When C on O's site near the interface of amorphous Al2O3 on bixbyite In2O3(001) (6.2 Å into the bixbyite In2O3 from interface 1) is calculated with HSE06 (remark: one site in one model; shallow levels aren't counted; includes a wider rearrangement of the stack; its depth differs with its charge), the stable charge with the Fermi level at the VBM of bixbyite In2O3 is 6 e and the stable charge with the Fermi level at the CBM of bixbyite In2O3 is 2 e.